First-principles data

| formula | space group | method | remark | result |
|---|---|---|---|---|
| rhombohedral Pt$_{3}$Te$_{4}$(0001)/half-Heusler LiAlGe(110) interface | - | r²SCAN+rVV10 | this method failed a lab check: work of separation | work of separation 0.604 J/m^2 |
| hexagonal Ru(0001)/mullite-type Bi$_{2}$Al$_{4}$O$_{9}$(010) Schottky contact | - | r²SCAN+rVV10 with HSE06 band edges | this method failed a lab check: a barrier's change between two metals on one substrate | electron barrier height 0.757 eV; hole barrier height 3.10 eV |
| Fm-3m TiC(100) on P21/c LaTaO4(001) | - | r²SCAN+rVV10 | this method failed a lab check: work of separation | work of separation 0.757 J/m^2 |
| tetragonal Sn(100)/hexagonal perovskite Ba$_{5}$Ta$_{4}$O$_{15}$(0001) interface | - | r²SCAN+rVV10 | - | smallest cross-interface atomic separation 2.81 Å; interface dipole 1.40 eV |
| Cr(110)/CaF$_{2}$(111) stack | - | r²SCAN+rVV10 | this method failed a lab check: a work of adhesion's change between two substrates | work of separation 0.580 J/m^2; adhesion work (no more than twice the surface energy of the metal) 0.580 J/m^2; θ$_{c}$ 145 degrees |
| InP/InAs$_{0.125}$P$_{0.875}$ heterojunction, strained to InP (001) | - | HSE06+SOC | - | conduction band lineup (InAs$_{0.125}$P$_{0.875}$ measured from InP) -0.0583 eV; valence band lineup (InP measured from InAs$_{0.125}$P$_{0.875}$) -0.0918 eV; calculated bandgap of InP 1.38 eV; calculated bandgap of InAs$_{0.125}$P$_{0.875}$ 1.23 eV |
| cubic RuAl(110)/cubic InAs(110) interface | - | r²SCAN+rVV10 | this method failed a lab check: work of separation | work of separation 2.21 J/m^2 |
| zircon-type HfSiO$_{4}$(100)/cubic InAs(110) interface | - | r²SCAN+rVV10 | - | work of separation 0.899 J/m^2; smallest cross-interface atomic separation 2.26 Å; interface dipole 0.0853 eV |
| cubic LaRh$_{2}$(100)/rhombohedral RbLaO$_{2}$(10-14) interface | - | r²SCAN+rVV10 | - | smallest cross-interface atomic separation 2.08 Å; interface dipole 2.78 eV |
| cubic C(111)/corundum-type Mg$_{4}$Nb$_{2}$O$_{9}$(0001) interface | - | r²SCAN+rVV10 | - | smallest cross-interface atomic separation 2.17 Å |
| hexagonal Re(0001)/tetragonal HfO$_{2}$(101) interface | - | r²SCAN+rVV10 | - | smallest cross-interface atomic separation 2.19 Å; interface dipole 0.864 eV |
| orthorhombic ZnGeN$_{2}$(100)/hexagonal GaN(10-10) interface | - | r²SCAN+rVV10 | - | work of separation 3.99 J/m^2; smallest cross-interface atomic separation 1.89 Å; interface dipole 0.166 eV |
| α-SeO$_{2}$(100) on zircon-type ZrSiO$_{4}$(110) | - | r²SCAN+rVV10 with HSE06 band edges | - | valence band lineup (SeO$_{2}$ measured from ZrSiO$_{4}$) -0.199 eV; conduction band lineup (SeO$_{2}$ measured from ZrSiO$_{4}$) -1.67 eV |
| rhombohedral Ni$_{3}$S$_{2}$(10-11)/cubic CaF$_{2}$(110) interface | - | r²SCAN+rVV10 | - | smallest cross-interface atomic separation 2.08 Å; interface dipole 1.29 eV |
| CaFI on SiH | - | r²SCAN+rVV10 with HSE06 band edges | - | conduction band lineup (CaFI measured from SiH) 0.871 eV |
| tetragonal Ga$_{2}$AsP(100) [zincblende (110)] on tetragonal CuGaSe$_{2}$(110) | - | r²SCAN+rVV10 with HSE06 band edges | - | valence band lineup (Ga$_{2}$AsP measured from CuGaSe$_{2}$) 0.159 eV; conduction band lineup (Ga$_{2}$AsP measured from CuGaSe$_{2}$) 0.555 eV |
| Sn(100)/CaF$_{2}$(111) stack | - | r²SCAN+rVV10 with HSE06 band edges | - | electron barrier height 3.87 eV |
| Au/GaAs(110) interface | - | r²SCAN | - | interface energy per unit area 0.662 J/m^2 |
| trigonal CaCd$_{2}$As$_{2}$(0001)/cubic MgSe(100) interface | - | r²SCAN+rVV10 | - | work of separation 0.608 J/m^2; smallest cross-interface atomic separation 2.79 Å; interface dipole 0.182 eV |
| 4H-SiC covered by amorphous Al$_{0.5}$Sc$_{0.5}$O$_{1.09}$N$_{0.27}$ | - | dielectric-dependent PBE0 | a learned potential made the glass | calculated insulator bandgap E$_{g}$ 5.04 eV |
| cubic SrTiO$_{3}$(100)/monoclinic Y$_{2}$MoO$_{6}$(100) interface | - | r²SCAN+rVV10 | - | work of separation 1.41 J/m^2; smallest cross-interface atomic separation 1.98 Å; interface dipole 0.128 eV |
| Fdd2 Sr3As4(010) on F-43m GaAs(110) | - | r²SCAN+rVV10 | - | work of separation 0.881 J/m^2; smallest cross-interface atomic separation 2.50 Å; interface dipole -1.26 eV |
| fcc Pd(111)/monoclinic CuNbO$_{3}$(021) interface | - | r²SCAN+rVV10 | - | smallest cross-interface atomic separation 2.07 Å; interface dipole -0.0554 eV |
| trigonal SnS$_{2}$(0001) on rhombohedral InF$_{3}$(0001) | - | r²SCAN+rVV10 with HSE06 band edges | - | valence band lineup (SnS$_{2}$ measured from InF$_{3}$) 3.41 eV; conduction band lineup (SnS$_{2}$ measured from InF$_{3}$) -0.744 eV |
| Pb(001) on MoN(0001) (δ-MoN structure) | - | r²SCAN+rVV10 | - | work of separation 1.40 J/m^2; adhesion work (no more than twice the surface energy of the metal) 0.933 J/m^2; θ$_{c}$ 0 degrees; interfacial separation 1.75 Å |
| Nb(110) on Al2O3(0001) (corundum structure) | - | r²SCAN+rVV10 | - | interfacial separation 2.06 Å |
| P-3m1 PdTe2(0001) on P4/nmm LaSF(001) | - | r²SCAN+rVV10 | this method failed a lab check: work of separation | work of separation 0.326 J/m^2 |
| Na3Sb(10-10) (P63/mmc)/Cu2ZnGeS4(103) (I-42m) junction | - | r²SCAN+rVV10 with HSE06 band edges | - | valence band lineup (Na$_{3}$Sb measured from Cu$_{2}$ZnGeS$_{4}$) 0.687 eV; conduction band lineup (Na$_{3}$Sb measured from Cu$_{2}$ZnGeS$_{4}$) -0.0869 eV |
| hexagonal Ru(0001)/tetragonal Cu$_{2}$HgSiTe$_{4}$(110) interface | - | r²SCAN+rVV10 | this method failed a lab check: work of separation | work of separation 2.37 J/m^2 |
| Ba1 N2 Zr1 | P4/nmm, No. 129 | HSE06 | - | strongest IR peak position in HSE06 402 cm⁻¹; integrated molar absorption coefficient of the strongest IR line at the HSE06 level 3584 km/mol per formula unit; volume-normalized sum of all IR mode intensities calculated with HSE06 87.39 km/mol per Å³; fraction of the total IR intensity in the strongest line (HSE06) 57 %; HSE06 maximum zone-center phonon frequency without the non-analytical term correction 728 cm⁻¹ |
| bcc Cr(110)/L12 Ni$_{3}$Si(110) interface | - | r²SCAN+rVV10 | - | work of separation 4.88 J/m^2; smallest cross-interface atomic separation 2.39 Å; work function of Cr minus that of Ni$_{3}$Si 0.219 eV |
| 2D heterostructure InOCl/GeI$_{2}$ | - | r²SCAN+rVV10 with HSE06 band edges | - | conduction band lineup (InOCl measured from GeI$_{2}$) -0.890 eV |